Calculated properties

When the gas-phase dissociative ionization e⁻ + MgH(OH) → Mg(OH) + H⁺ + 2 e⁻ is calculated with CCSD(T)//ωB97X-D3(BJ) (remark: not checked against measurements), the thermodynamic threshold energy at 0 K is 16.57 eV. We ran CCSD(T)//ωB97X-D3(BJ) on the EI fragmentation HfF(NH3) + e⁻ → [NH3]⁺ + HfF + 2e⁻ (gas phase) (remark: not checked against measurements) and found that its thermodynamic threshold energy at 0 K is 10.99 eV.